At the CCSD(T)//PBE0-D3(BJ) level, the gas-phase reaction SiH3(NH2) → SiH2 + NH3 (remark: not checked against measurements) shows an activation enthalpy at 298 K (one step) of 305.2 kJ/mol. At the CCSD(T)//PBE0-D3(BJ) level, the gas-phase reaction GeH3(tBu) → GeH4 + Me2C=CH2 (remark: not checked against measurements) shows an activation enthalpy at 298 K (one step) of 402.6 kJ/mol.